Task: estimate the ωB97X-D3(BJ) result for the gas-phase silylation HfCl4 + Si2Cl6 → Hf(SiCl3)Cl3 + SiCl4 (remark: an atom bridges the metal and another atom in the product).
Answer: newly formed Hf–Si bond distance in product 1 2.65 Å, MBO(Hf–Si) for the new bond in the first product 0.76 and q_Hf (Hirshfeld, product 1) 0.53 e